First-principles data

| Compound | Space group | System | Functional | Remark | Result | expt. |
|---|---|---|---|---|---|---|
| β-Zn2P2O7 | C2/m, no. 12 | - | HSE06 | - | lowest optical phonon at the zone centre (negative if imaginary) 63.39 cm⁻¹ | - |
| PbAg2Se2 | I4/mmm | - | PET-OMat-S (machine-learned potential) | - | lowest optical phonon at the zone centre (negative if imaginary) -50.27 cm⁻¹ | - |
| KCuH2 | C2/m, no. 12 | - | PBEsol | - | lowest optical phonon at the zone centre (negative if imaginary) 63.50 cm⁻¹; mean electronic relative permittivity 4.595; long-wavelength refractive index (mean over directions) 2.143 | - |
| ordered PbCdS1.5Se0.5 | R-3m, no. 166 | - | PET-OMAD-S (machine-learned potential) | - | lowest optical phonon at the zone centre (negative if imaginary) 41.38 cm⁻¹ | - |
| ordered ZnS0.25Te0.75 | R3m, no. 160 | - | PET-OMAD-S (machine-learned potential) | - | lowest optical phonon at the zone centre (negative if imaginary) 35.54 cm⁻¹ | - |
| ordered YAl0.5Ga0.5WO6 | P-3, no. 147 | - | r2SCAN | - | lowest optical phonon at the zone centre (negative if imaginary) 122.8 cm⁻¹; mean electronic relative permittivity 4.424; long-wavelength refractive index (mean over directions) 2.103; birefringence (extraordinary less ordinary index) -0.062 | - |
| Co3PdC | Pm-3m, no. 221 | - | HSE06 | - | lowest optical phonon at the zone centre (negative if imaginary) 160.7 cm⁻¹ | - |
| Sc6Bi2SbS3 | C2/m, no. 12 | uniaxial strain ∥ [010]: +1.6%, transverse dimensions constant | r2SCAN | - | lowest optical phonon at the zone centre (negative if imaginary) 74.54 cm⁻¹ | - |
| YSF | Pnma | -3% biaxial strain in the (001) plane, other dimensions held | PBEsol | - | lowest optical phonon at the zone centre (negative if imaginary) 43.85 cm⁻¹; mean electronic relative permittivity 4.769; long-wavelength refractive index (mean over directions) 2.184 | - |
| In4BAs5 | Imm2, no. 44 | - | PBEsol | - | lowest optical phonon at the zone centre (negative if imaginary) 41.18 cm⁻¹ | - |
| CoS | P63/mmc, no. 194 | in the unit cell of TaS | HSE06 | doubtful | lowest optical phonon at the zone centre (negative if imaginary) -287.5 cm⁻¹ | - |
| CaO2 | Pa-3, no. 205 | - | r2SCAN | - | lowest optical phonon at the zone centre (negative if imaginary) 121.5 cm⁻¹; mean electronic relative permittivity 3.021; long-wavelength refractive index (mean over directions) 1.738; birefringence (extraordinary less ordinary index) 0.000 | CaO2 (tetragonal, I4/mmm): refractive index = 1.895 (at 589 nm) |
| YV2Ge2 | I4/mmm, no. 139 | - | PBEsol | - | lowest optical phonon at the zone centre (negative if imaginary) 133.2 cm⁻¹ | - |
| Nb3Mo2Co | P4/mmm, no. 123 | - | HSE06 | - | lowest optical phonon at the zone centre (negative if imaginary) 73.33 cm⁻¹ | - |
| Ti3S | R-3c, no. 167 | - | HSE06 | - | lowest optical phonon at the zone centre (negative if imaginary) -38.78 cm⁻¹ | - |
| BaZrRhAl | F-43m, no. 216 | - | PBEsol | - | lowest optical phonon at the zone centre (negative if imaginary) 106.7 cm⁻¹ | - |
| ordered Mg0.125Cd0.25Zn0.625S | P3m1, no. 156 | - | PBEsol | - | lowest optical phonon at the zone centre (negative if imaginary) 24.20 cm⁻¹; mean electronic relative permittivity 5.848; mean lattice thermal conductivity at 300 K 8.727 W/(m K); lattice thermal conductivity across the c axis at 300 K 10.19 W/(m K); lattice thermal conductivity along the c axis at 300 K 5.794 W/(m K); mean lattice thermal conductivity at 300 K with a single isotope of each element 9.152 W/(m K) | - |
| SrRhP | P-6m2, no. 187 | - | r2SCAN | - | lowest optical phonon at the zone centre (negative if imaginary) 106.9 cm⁻¹ | - |
| CsCdTlCl6 | P312, no. 149 | - | HSE06 | - | lowest optical phonon at the zone centre (negative if imaginary) 42.28 cm⁻¹ | - |
| Ba2Ca2As2O | I4/mmm, no. 139 | - | PBEsol | - | lowest optical phonon at the zone centre (negative if imaginary) 67.41 cm⁻¹ | - |
| BaHN | I4mm, no. 107 | - | SevenNet-l3i5 (machine-learned potential) | - | lowest optical phonon at the zone centre (negative if imaginary) 138.8 cm⁻¹ | - |
| hcp Al | - | uniaxial strain ∥ [0001]: -1.6% | EAM (force field) | - | lowest optical phonon at the zone centre (negative if imaginary) 137.0 cm⁻¹ | - |
| Rb3AuC4N4 | R3c, no. 161 | - | PET-OMat-S (machine-learned potential) | - | lowest optical phonon at the zone centre (negative if imaginary) 21.72 cm⁻¹ | - |
| ordered Ga0.5Al0.5As0.5Sb0.5 | P3m1, no. 156 | - | r2SCAN | - | lowest optical phonon at the zone centre (negative if imaginary) 42.22 cm⁻¹; mean lattice thermal conductivity at 300 K 21.08 W/(m K); lattice thermal conductivity across the c axis at 300 K 24.84 W/(m K); lattice thermal conductivity along the c axis at 300 K 13.56 W/(m K); mean lattice thermal conductivity at 300 K with a single isotope of each element 21.44 W/(m K) | - |
| A15 Mo3Ir | - | - | HSE12 | - | lowest optical phonon at the zone centre (negative if imaginary) 72.62 cm⁻¹ | - |
| HfAs2O6F2 | P-3m1, no. 164 | - | SevenNet-0+D3(BJ) (machine-learned potential) | - | lowest optical phonon at the zone centre (negative if imaginary) -53.05 cm⁻¹ | - |
| HgMn3SeTe3 | P3m1, no. 156 | - | PET-OMat-S (machine-learned potential) | not the ground state | lowest optical phonon at the zone centre (negative if imaginary) 21.99 cm⁻¹ | - |
| Bi2As2STe5 | R3m | - | rVV10 | - | lowest optical phonon at the zone centre (negative if imaginary) 17.80 cm⁻¹ | - |
| Sr2FeAgO6 | R-3, no. 148 | - | CHGNet 0.3.0 (machine-learned potential) | - | lowest optical phonon at the zone centre (negative if imaginary) 63.74 cm⁻¹ | - |
| NiAs-type SnCu | - | +4.5% [0001]/[11-20] shear strain | PBEsol | - | lowest optical phonon at the zone centre (negative if imaginary) 102.6 cm⁻¹ | - |
| 1T-MnSe2 | - | (0001) biaxial strain, ε = +1.5% | rVV10 | - | lowest optical phonon at the zone centre (negative if imaginary) 133.0 cm⁻¹ | - |
| ordered In0.6Ga0.4As0.2Sb0.8 | R3m, no. 160 | - | PET-MAD-S 1.6 (machine-learned potential) | - | lowest optical phonon at the zone centre (negative if imaginary) 29.02 cm⁻¹ | - |